r2SCAN meta-GGA gives SnGaPdIrSr (P4/nmm) an electric field gradient Vzz at Sn of -12.1 ×10²¹ V/m² and a Sn-site field-gradient asymmetry parameter of 0.00. r2SCAN meta-GGA gives Zn2Eu (Imma) a volume dependence of the magnetic moment, ∂ln m/∂ln V of 0.04 and a bulk modulus of elasticity of 46.6 GPa. r2SCAN+rVV10 predicts that HgRbCsCl4 (P2_1/m) has a formation energy per atom of -1.70 eV atom⁻¹. r2SCAN meta-GGA predicts that VRh2Zn (Pmmm) has an electronic density of states at the Fermi level N(EF) of 0.45 per eV per atom. HSE06 hybrid DFT predicts that PdCaP (Pmc2_1) has a calculated band-gap energy of 0.46 eV. r2SCAN meta-GGA gives Fe2Nd5B6 (R-3m) a formation energy per atom of -0.35 eV atom⁻¹. r2SCAN+U shifted to the HSE06 gap gives Co2CaF6 (P-31m) a no(589 nm) of 1.51 and a refractive index at 589 nm for light polarized along c of 1.48. r2SCAN+rVV10 gives TmNa2SbSe4 (P2/m) (remark: 4f levels left out) a calculated band-gap energy of 1.49 eV. r2SCAN+rVV10 gives Sn2Bi2Se5 (P-3m1) a mean atoms-in-molecules (AIM) basin volume for Bi of 24.7 Å^3, a mean atoms-in-molecules (AIM) basin volume for Sn of 23.2 Å^3 and a mean atoms-in-molecules (AIM) basin volume for Se of 31.4 Å^3. r2SCAN meta-GGA gives PdSeO3 (palladium selenite) (Pnma) an electric field gradient Vzz at Se of -34.6 ×10²¹ V/m² and a Se-site field-gradient asymmetry parameter of 0.02. r2SCAN meta-GGA predicts that Zn2ScY2 (Immm) has a reflectance at 450 nm of 44 %, a reflectance at 550 nm of 47 %, a reflectance at 633 nm of 52 % and a reflectance at 650 nm of 52 %. r2SCAN meta-GGA predicts that Zr2NiSb (P21/m) has a Ni–Sb nearest-neighbor distance of 2.58 Å and a Zr–Ni nearest-neighbor distance of 2.71 Å. r2SCAN meta-GGA predicts that CsInP2O7 (cesium indium pyrophosphate) (P2_1/c) has a hole effective mass at 13° from [101] of 3.1 m0, a mh* along b of 8.2 m0 and a hole effective mass at 19° from [10−1] of 13 m0. r2SCAN meta-GGA predicts that NbPtSi (Pnma) has a mean atoms-in-molecules (AIM) basin volume for Nb of 13.9 Å^3, a mean atoms-in-molecules (AIM) basin volume for Pt of 20.0 Å^3 and a mean atoms-in-molecules (AIM) basin volume for Si of 11.7 Å^3. r2SCAN meta-GGA predicts that W2V3Si3 (Ibam) has a B0 of 244 GPa. HSE06 hybrid DFT predicts that YNi(SO4)(OH)3 (Pnma) has a calculated band-gap energy of 5.70 eV. r2SCAN+rVV10 gives C13H11BrO5 (P-1) a formation energy per atom of -0.30 eV atom⁻¹. r2SCAN+rVV10 predicts that C16H14Br2S2 (P1) has a mean atoms-in-molecules (AIM) basin volume for C of 9.6 Å^3, a mean atoms-in-molecules (AIM) basin volume for H of 6.5 Å^3, a mean atoms-in-molecules (AIM) basin volume for S of 26.4 Å^3 and a mean atoms-in-molecules (AIM) basin volume for Br of 34.6 Å^3. r2SCAN+rVV10 predicts that C18H14Cl2OTi (P-1) has a Ti 3d PDOS per atom integrated over occupied states of 2.3, an occupied Ti 3d band centre relative to the VBM of -2.78 eV, a H 1s PDOS per atom integrated over occupied states of 0.7, an occupied H 1s band centre relative to the VBM of -5.69 eV, a C 2p PDOS per atom integrated over occupied states of 2.9 and an occupied C 2p band centre relative to the VBM of -4.51 eV. r2SCAN meta-GGA predicts that Cu4Pd7Mg (P-1) has a Pd–Cu nearest-neighbor distance of 2.61 Å and a Mg–Pd nearest-neighbor distance of 2.67 Å. r2SCAN meta-GGA gives NiY4Sb (P2_1/m) a nickel site moment of -0.03 μ_B. r2SCAN meta-GGA predicts that Ba3Si3ON5Cl (Cc) has a mean atoms-in-molecules (AIM) basin volume for Ba of 25.4 Å^3, a mean atoms-in-molecules (AIM) basin volume for Si of 3.2 Å^3, a mean atoms-in-molecules (AIM) basin volume for O of 14.2 Å^3, a mean atoms-in-molecules (AIM) basin volume for N of 17.7 Å^3 and a mean atoms-in-molecules (AIM) basin volume for Cl of 28.3 Å^3. r2SCAN meta-GGA gives AuGd3O6 (P-1) a G-modulus of 61.8 GPa, a modulus of elasticity in tension of 162 GPa, a Poisson's ratio ν of 0.31, a density ρ of 9.01 g cm⁻³, a bulk modulus of elasticity of 141 GPa and a universal anisotropy index (5G_V/GR + KV/KR − 6) of 0.69. r2SCAN meta-GGA gives ZnAg3Mg2Sc2 (P-4m2) an interband imaginary permittivity ε″ at 3 eV of 9.2 and an interband imaginary permittivity ε″ at 5 eV of 9.1. r2SCAN+rVV10 gives PaBiSe4 (P2/m) a Se 4p PDOS per atom integrated over occupied states of 4.3 and an occupied Se 4p band centre relative to the VBM of -1.71 eV. r2SCAN meta-GGA gives ZrHfCS (P6_3mc) an interband imaginary permittivity ε″ at 0.5 eV of 45, an interband imaginary permittivity ε″ at 0.75 eV of 40, an interband imaginary permittivity ε″ at 1 eV of 36, an interband imaginary permittivity ε″ at 1.25 eV of 30, an interband imaginary permittivity ε″ at 1.5 eV of 23 and an interband imaginary permittivity ε″ at 2 eV of 10. r2SCAN meta-GGA gives Ga2ZnCu4Ca (R-3m) an elastic stiffness C11 of 164 GPa, an elastic stiffness C12 of 80.8 GPa, an elastic stiffness C13 of 51.0 GPa, an elastic stiffness C33 of 86.5 GPa, an elastic stiffness C44 of 26.2 GPa and an elastic stiffness C14 of -20.9 GPa. r2SCAN meta-GGA predicts that IrFe3Nb2 (P6_3/mmc) has an interband imaginary permittivity ε″ at 0.5 eV of 143, an interband imaginary permittivity ε″ at 0.75 eV of 94, an interband imaginary permittivity ε″ at 1 eV of 59, an interband imaginary permittivity ε″ at 1.25 eV of 46, an interband imaginary permittivity ε″ at 1.5 eV of 35 and an interband imaginary permittivity ε″ at 2 eV of 28. r2SCAN meta-GGA gives AuCu (Pmma) a free-carrier plasma frequency of 8.38 eV, an rms Fermi velocity ⟨v_F²⟩^(1/2) of 11.5 ×10⁵ m/s, a bulk resistivity × electron mean free path of 8.35 ×10⁻¹⁶ Ω m², a minimum unscreened plasma frequency of 7.88 eV, a largest intraband plasma frequency of 8.78 eV and a resistivity–mean free path product along the best axis of 8.08 ×10⁻¹⁶ Ω m². r2SCAN shifted to the HSE06 gap predicts that Ca3(SO4)3·2H2O (C2) has a direct absorption edge (α = 1 μm⁻¹) of 8.50 eV, a calculated absorption onset relative to the band gap of 0.62 eV, a direct absorption edge (α = 10 μm⁻¹) of 9.08 eV, an absorption coefficient at 589 nm from direct transitions of 0.00 per μm and an ideal solar cell efficiency η (thickness L = 0.5 μm, direct absorption) of 0.0 %. r2SCAN meta-GGA predicts that TlCdN3O6 (R3) has an electric field gradient Vzz at Tl of -1.20 ×10²¹ V/m², a Tl-site field-gradient asymmetry parameter of 0.00, an electric field gradient Vzz at Cd of -2.31 ×10²¹ V/m², a Cd-site field-gradient asymmetry parameter of 0.00, an electric field gradient Vzz at N of -10.8 ×10²¹ V/m² and a N-site field-gradient asymmetry parameter of 0.29. r2SCAN meta-GGA gives CuLi7Si2 (Pnma) an electric field gradient Vzz at Cu of -7.40 ×10²¹ V/m², a Cu-site field-gradient asymmetry parameter of 0.10, a Cu quadrupolar coupling constant CQ (absolute value) of 39.4 MHz and a highest nuclear quadrupole resonance frequency of copper of 19.7 MHz.